Calculated properties

rev-vdW-DF2 run on N(CH3)2 adlayer on Si-terminated CoSi2(111), 1.12 nm² cell (remark: the surface itself rearranges; at best metastable in rev-vdW-DF2; a forced packing, past saturation) finished: Φ(θ = 7.2 nm⁻²) = 3.16 eV, average QTAIM (Bader) charge per adsorbate at 7.2 nm⁻² = -0.72 e
r2SCAN meta-GGA run on orthorhombic Ni3Sn2, r2SCAN structure, axes b < a < c finished: ballistic-limit conductance per cross-sectional area, current crossing the (111) plane = 0.516 ×10¹⁵ S/m²
r2SCAN+rVV10 run on free-standing (001) slab of nonpolar orthorhombic (Pbcn) Hf0.5Zr0.5O2 with 4 cation layers, indexed on a 5.0 × 5.7 × 5.2 Å cell, Hf and Zr in alternate planes, bare (remark: not checked against measurements) finished: diagonal component of the surface stress tensor along the 4.95 Å cell edge (tension positive) = 1.09 N/m, diagonal component of the surface stress tensor perpendicular to the 4.95 Å lattice vector (tension taken as positive) = -1.61 N/m, magnitude of the surface stress f_xy (x along the 4.95 Å cell edge) = 0.02 N/m
HSE06 (partly with r2SCAN force constants) + T-matrix run on ZB gallium arsenide, B_i, charge +1 (remark: not checked against measurements; the defect's scattering is probably a little low; a weak resonance can come from the cell's size; from a small supercell, whose images affect the defect strongly) finished: resonant frequency of phonon–defect scattering = 3.8 THz
r2SCAN on r2SCAN+rVV10 geometries run on hydrogenated amorphous silicon carbonitride (SiCN:H) with 21% H (modelled as Si46N32C26H28), one CO2 molecule, at one cell's lowest site, centred 2.44 Å from the nearest atom of the undisturbed glass, closest contact C to H 2.52 Å (remark: not checked against measurements; the glass is a bond-switching model; for the intact gas, which may also react with the glass) finished: incorporation energy relative to the isolated gas species (negative if bound) = -0.10 eV
r2SCAN+rVV10 run on TiN(111) with a mixed O/OH termination (O:OH = 2:1) filling all sites of the next N layer, surface O atom (bonded to 3 Ti, and to Hf of the adsorbate; 0.1 Å above the adsorbate-free surface's top heavy atom) beside intact adsorbed HfCl4, coverage 1.08 per nm² (remark: an idealized termination) finished: O-Ti bond length (min) = 2.14 Å, distance from O to its farthest bonded Ti neighbor = 2.15 Å, surface–adsorbate O–Hf bond length = 2.02 Å
RPBE run on Al substituting for Co at the coincidence interface of Si-terminated CoSi2(111) with Ti(0001), one solute atom per 0.86 nm², matched at 7:12 surface cells, rotated by 10.9°, Ti strained by -2.2% and -2.2% (remark: the same calculation in r2SCAN missed its lab check; an idealized interface, with no sites tried inside the Ti; the partner has distorted; the fracture surfaces are metastable; the interface was relaxed in a higher electronic state; the conductor would break within itself first) finished: Δ(2γ_int) per solute atom in the Rice-Wang model, solute on the Ti fracture surface (negative = embrittling) = -1.17 eV
rev-vdW-DF2//r2SCAN+rVV10 run on Cu(111) (clean surface), reaction [C4H9S]* + Hf(NEtMe)4 → NEtMe* + [C4H9S]Hf(NEtMe)3* (Hf(NEtMe)4 = tetrakis(ethylmethylamido)hafnium) at a full inhibitor layer of butanethiol (bound by BuSH → C4H9S* + ½ H2; 6.1 per nm²), 1.48 nm² cell (remark: not checked against measurements; a product has no bond to the surface, and might desorb; a surface atom is drawn up, over an unknown barrier; the separated products may be too high) finished: ΔE_r for non-interacting reactants going to non-interacting products = 3.78 eV